{"formula": "amorphous In-Ga-Zn oxide (In:Ga:Zn = 4:2:3)", "case": "O atom (neighbours Ga at 1.82 Å (which has 4 O), In at 2.06 Å (5 O), In at 2.15 Å (5 O)), defect-free, quenched sample 4, 1 eV broadening, energy scale calibrated to ZnO's measured peak", "xc": "r2SCAN with a full core hole", "remark": "not checked against measurements; a learned potential made the glass", "maximum cross-section σ_max of the 1st of 3 O K-edge absorption peaks [Mb]": 0.84, "σ_abs at O K-edge peak 2 of 3 [Mb]": 0.72, "O K-edge absorption cross section at the 3rd of 3 peaks [Mb]": 0.58}
{"formula": "indium gallium oxide (amorphous, 1 In per 1 Ga)", "case": "O atom (neighbours Ga at 1.86 Å (which has 5 O), In at 2.10 Å (5 O), In at 2.17 Å (6 O), Ga at 2.31 Å (5 O)), quenched sample no. 2, free of defects, convolved with a 1 eV broadening function, energies calibrated on the observed peak of ZnO", "xc": "LAK with a full core hole on r2SCAN geometries", "remark": "not checked against measurements; a learned potential made the glass", "maximum cross-section σ_max of the 1st of 3 O K-edge absorption peaks [Mb]": 0.79, "σ_abs at O K-edge peak 2 of 3 [Mb]": 0.79, "O K-edge absorption cross section at the 3rd of 3 peaks [Mb]": 1.01}
{"formula": "non-crystalline InGaZnO4", "case": "O atom (of a hydroxyl; neighbours Ga at 2.00 Å (which has 5 O), In at 2.28 Å (5 O); H at 0.982 Å; 0.98 Å from the defect) at interstitial H (charge +1; as a hydroxyl; nearest metals Ga at 2.4 Å, In at 2.6 Å, Ga at 2.8 Å, Ga at 2.9 Å and Zn at 3.0 Å), 1 eV smearing, energy calibration from the experimental ZnO peak position", "xc": "r2SCAN with half a core hole", "remark": "not checked against measurements; a learned potential made the glass; includes a lasting rearrangement of the glass", "maximum cross-section σ_max of the 1st of 2 O K-edge absorption peaks [Mb]": 0.71, "σ_abs at O K-edge peak 2 of 2 [Mb]": 1.65}
{"formula": "amorphous In-Ga-Zn oxide (In:Ga:Zn = 3:1:1)", "case": "O atom (neighbours In at 2.06 Å (which has 5 O), In at 2.09 Å (5 O), In at 2.15 Å (5 O)), defect-free, quenched sample 1, 1 eV broadening, energy scale calibrated to ZnO's measured peak", "xc": "r2SCAN with a full core hole", "remark": "not checked against measurements; a learned potential made the glass", "maximum cross-section σ_max of the 1st of 2 O K-edge absorption peaks [Mb]": 1.06, "σ_abs at O K-edge peak 2 of 2 [Mb]": 0.45}
{"formula": "amorphous In-Ga-Zn oxide (In:Ga:Zn = 2:1:1)", "case": "O atom (neighbours In at 2.08 Å (which has 6 O), In at 2.15 Å (4 O), In at 2.15 Å (5 O), In at 2.57 Å (5 O); 3.49 Å from the defect) at an O vacancy (charge 0; the missing O was bonded to 4 In; nearest metals In at 1.9 Å, In at 2.2 Å, In at 2.6 Å, In at 2.7 Å and Zn at 3.2 Å), 1 eV broadening, energy scale calibrated to ZnO's measured peak", "xc": "r2SCAN with a full core hole", "remark": "not checked against measurements; a learned potential made the glass", "maximum cross-section σ_max of the 1st of 3 O K-edge absorption peaks [Mb]": 1.08, "σ_abs at O K-edge peak 2 of 3 [Mb]": 0.57, "O K-edge absorption cross section at the 3rd of 3 peaks [Mb]": 0.46}
{"formula": "non-crystalline Ga2O3", "case": "O atom (neighbours Ga at 1.84 Å (which has 4 O), Ga at 1.95 Å (5 O), Ga at 1.99 Å (6 O)), quenched sample no. 1, free of defects, convolved with a 1 eV broadening function, energies calibrated on the observed peak of ZnO", "xc": "r2SCAN with half a core hole", "remark": "not checked against measurements; a learned potential made the glass", "maximum cross-section σ_max of the 1st of 2 O K-edge absorption peaks [Mb]": 0.97, "σ_abs at O K-edge peak 2 of 2 [Mb]": 1.28}
{"formula": "indium zinc oxide (amorphous, 1 In per 1 Zn)", "case": "O atom (neighbours Zn at 1.97 Å (which has 4 O), In at 2.17 Å (6 O), In at 2.17 Å (6 O), In at 2.22 Å (5 O)), quenched sample no. 3, free of defects, convolved with a 1 eV broadening function, energies calibrated on the observed peak of ZnO", "xc": "r2SCAN with half a core hole", "remark": "not checked against measurements; a learned potential made the glass", "maximum cross-section σ_max of the 1st of 3 O K-edge absorption peaks [Mb]": 0.96, "σ_abs at O K-edge peak 2 of 3 [Mb]": 0.99, "O K-edge absorption cross section at the 3rd of 3 peaks [Mb]": 0.39}
{"formula": "a-In–Ga–Zn–O with cation ratio In:Ga:Zn = 1:2:1", "case": "O atom (neighbours Ga at 1.83 Å (which has 4 O), Zn at 1.99 Å (4 O), In at 2.13 Å (5 O)), lower-energy rearrangement of defect-free quenched sample 2, with a broadening of 1 eV, photon energies calibrated to the peak measured for ZnO", "xc": "r2SCAN with a full core hole", "remark": "not checked against measurements; a learned potential made the glass", "maximum cross-section σ_max of the 1st of 2 O K-edge absorption peaks [Mb]": 0.79, "σ_abs at O K-edge peak 2 of 2 [Mb]": 1.21}
{"formula": "amorphous In-Ga-Zn oxide (In:Ga:Zn = 4:1:1)", "case": "O atom (of a hydroxyl; neighbours Zn at 2.02 Å (which has 4 O), In at 2.25 Å (5 O), In at 2.40 Å (5 O); H at 0.992 Å; 0.99 Å from the defect) at interstitial H (charge +1; as a hydroxyl; nearest metals Zn at 2.5 Å, In at 2.6 Å, Ga at 2.6 Å, In at 2.7 Å and In at 3.0 Å), 1 eV broadening, energy scale calibrated to ZnO's measured peak", "xc": "r2SCAN with a full core hole", "remark": "not checked against measurements; a learned potential made the glass", "maximum cross-section σ_max of the 1st of 2 O K-edge absorption peaks [Mb]": 1.01, "σ_abs at O K-edge peak 2 of 2 [Mb]": 1.37}
{"formula": "amorphous In-Ga-Zn oxide (In:Ga:Zn = 10:1:1)", "case": "O atom (neighbours Ga at 1.86 Å (which has 4 O), In at 2.15 Å (6 O), In at 2.20 Å (6 O), In at 2.32 Å (7 O)), defect-free, quenched sample 1, 1 eV broadening, energy scale calibrated to ZnO's measured peak", "xc": "r2SCAN with half a core hole", "remark": "not checked against measurements; a learned potential made the glass", "maximum cross-section σ_max of the 1st of 2 O K-edge absorption peaks [Mb]": 0.96, "σ_abs at O K-edge peak 2 of 2 [Mb]": 1.32}
{"formula": "a-In–Ga–Zn–O with cation ratio In:Ga:Zn = 3:1:2", "case": "O atom (neighbours Ga at 1.84 Å (which has 4 O), Zn at 1.96 Å (4 O), In at 2.16 Å (6 O)), lower-energy rearrangement of defect-free quenched sample 1, with a broadening of 1 eV, photon energies calibrated to the peak measured for ZnO", "xc": "r2SCAN with a full core hole", "remark": "not checked against measurements; a learned potential made the glass", "maximum cross-section σ_max of the 1st of 3 O K-edge absorption peaks [Mb]": 0.74, "σ_abs at O K-edge peak 2 of 3 [Mb]": 1.04, "O K-edge absorption cross section at the 3rd of 3 peaks [Mb]": 0.39}
{"formula": "indium gallium oxide (amorphous, 3 In per 1 Ga)", "case": "O atom (neighbours Ga at 1.86 Å (which has 4 O), In at 2.13 Å (5 O), In at 2.21 Å (5 O); 2.43 Å from the defect) at an O vacancy (charge +2; the missing O was bonded to 3 In and 1 Ga; nearest metals In at 2.2 Å, Ga at 2.3 Å, In at 2.3 Å, In at 2.8 Å and Ga at 3.1 Å), 1 eV smearing, energy calibration from the experimental ZnO peak position", "xc": "r2SCAN with a full core hole", "remark": "not checked against measurements; a learned potential made the glass", "maximum cross-section σ_max of the 1st of 2 O K-edge absorption peaks [Mb]": 1.11, "σ_abs at O K-edge peak 2 of 2 [Mb]": 0.77}
{"formula": "amorphous In-Ga-Zn oxide (In:Ga:Zn = 2:2:1)", "case": "O atom (neighbours In at 2.11 Å (which has 6 O), In at 2.16 Å (6 O), In at 2.27 Å (6 O), In at 2.39 Å (6 O)), defect-free, quenched sample 3, 1 eV broadening, energy scale calibrated to ZnO's measured peak", "xc": "r2SCAN with half a core hole", "remark": "not checked against measurements; a learned potential made the glass", "maximum cross-section σ_max of the 1st of 3 O K-edge absorption peaks [Mb]": 1.16, "σ_abs at O K-edge peak 2 of 3 [Mb]": 0.97, "O K-edge absorption cross section at the 3rd of 3 peaks [Mb]": 0.44}
{"formula": "a-In–Ga–Zn–O with cation ratio In:Ga:Zn = 1:3:6", "case": "O atom (neighbours Ga at 1.90 Å (which has 4 O), Zn at 1.99 Å (4 O), Zn at 2.02 Å (4 O), Zn at 2.10 Å (5 O)), quenched sample no. 4, free of defects, convolved with a 1 eV broadening function, energies calibrated on the observed peak of ZnO", "xc": "r2SCAN with half a core hole", "remark": "not checked against measurements; a learned potential made the glass", "maximum cross-section σ_max of the 1st of 2 O K-edge absorption peaks [Mb]": 1.13, "σ_abs at O K-edge peak 2 of 2 [Mb]": 1.09}
{"formula": "indium zinc oxide (amorphous, 1 In per 3 Zn)", "case": "O atom (neighbours Zn at 1.94 Å (which has 4 O), Zn at 2.01 Å (4 O), Zn at 2.03 Å (4 O), In at 2.06 Å (5 O)), lower-energy rearrangement of defect-free quenched sample 3, with a broadening of 1 eV, photon energies calibrated to the peak measured for ZnO", "xc": "r2SCAN with half a core hole", "remark": "not checked against measurements; a learned potential made the glass", "maximum cross-section σ_max of the 1st of 4 O K-edge absorption peaks [Mb]": 0.80, "σ_abs at O K-edge peak 2 of 4 [Mb]": 0.89, "O K-edge absorption cross section at the 3rd of 4 peaks [Mb]": 1.17, "absolute height of the 4th of 4 oxygen K-edge XAS peaks [Mb]": 0.60}
{"formula": "a-In–Ga–Zn–O with cation ratio In:Ga:Zn = 1:1:4", "case": "O atom (neighbours Zn at 1.92 Å (which has 4 O), Zn at 1.95 Å (4 O), In at 2.15 Å (6 O); 2.3 Å from the defect) at an O vacancy (charge +2; the missing O was bonded to 2 In, 1 Ga and 1 Zn; nearest metals In at 1.9 Å, Zn at 2.0 Å, Ga at 2.4 Å, In at 2.6 Å and Zn at 3.2 Å), 1 eV smearing, energy calibration from the experimental ZnO peak position", "xc": "r2SCAN with a full core hole", "remark": "not checked against measurements; a learned potential made the glass", "maximum cross-section σ_max of the 1st of 2 O K-edge absorption peaks [Mb]": 1.12, "σ_abs at O K-edge peak 2 of 2 [Mb]": 0.51}
{"formula": "a-In–Ga–Zn–O with cation ratio In:Ga:Zn = 5:1:6", "case": "O atom (neighbours Zn at 2.00 Å (which has 4 O), In at 2.04 Å (4 O), Zn at 2.05 Å (4 O)), quenched sample no. 4, free of defects, convolved with a 1 eV broadening function, energies calibrated on the observed peak of ZnO", "xc": "LAK with a full core hole on r2SCAN geometries", "remark": "not checked against measurements; a learned potential made the glass", "maximum cross-section σ_max of the 1st of 2 O K-edge absorption peaks [Mb]": 1.03, "σ_abs at O K-edge peak 2 of 2 [Mb]": 0.44}
{"formula": "a-In–Ga–Zn–O with cation ratio In:Ga:Zn = 1:1:2", "case": "O atom (neighbours Ga at 1.82 Å (which has 4 O), Zn at 1.92 Å (4 O), Zn at 1.95 Å (3 O); 3.47 Å from the defect) at an O vacancy (charge 0; the missing O was bonded to 2 In and 2 Zn; nearest metals Zn at 1.7 Å, In at 2.2 Å, In at 2.6 Å, Zn at 3.0 Å and Ga at 3.1 Å), 1 eV smearing, energy calibration from the experimental ZnO peak position", "xc": "r2SCAN with half a core hole", "remark": "not checked against measurements; a learned potential made the glass", "maximum cross-section σ_max of the 1st of 2 O K-edge absorption peaks [Mb]": 1.18, "σ_abs at O K-edge peak 2 of 2 [Mb]": 0.49}
{"formula": "a-In–Ga–Zn–O with cation ratio In:Ga:Zn = 5:1:3", "case": "O atom (neighbours In at 2.04 Å (which has 5 O), In at 2.04 Å (5 O), In at 2.13 Å (6 O); 2.35 Å from the defect) at an O vacancy (charge +2; the missing O was bonded to 3 In and 1 Zn; nearest metals In at 2.3 Å, In at 2.7 Å, Zn at 2.7 Å, In at 2.8 Å and In at 3.4 Å), 1 eV smearing, energy calibration from the experimental ZnO peak position", "xc": "r2SCAN with a full core hole", "remark": "not checked against measurements; a learned potential made the glass; includes a lasting rearrangement of the glass", "maximum cross-section σ_max of the 1st of 3 O K-edge absorption peaks [Mb]": 0.91, "σ_abs at O K-edge peak 2 of 3 [Mb]": 0.71, "O K-edge absorption cross section at the 3rd of 3 peaks [Mb]": 0.42}
{"formula": "a-In–Ga–Zn–O with cation ratio In:Ga:Zn = 1:3:2", "case": "O atom (neighbours Ga at 1.82 Å (which has 4 O), Zn at 1.87 Å (4 O), Ga at 1.88 Å (3 O); 3.06 Å from the defect) at an O vacancy (charge 0; the missing O was bonded to 3 Ga; nearest metals Ga at 1.4 Å, Ga at 1.7 Å, Ga at 1.9 Å, Zn at 3.5 Å and Zn at 3.5 Å), 1 eV smearing, energy calibration from the experimental ZnO peak position", "xc": "r2SCAN with a full core hole", "remark": "not checked against measurements; a learned potential made the glass", "maximum cross-section σ_max of the 1st of 3 O K-edge absorption peaks [Mb]": 1.10, "σ_abs at O K-edge peak 2 of 3 [Mb]": 1.11, "O K-edge absorption cross section at the 3rd of 3 peaks [Mb]": 0.52}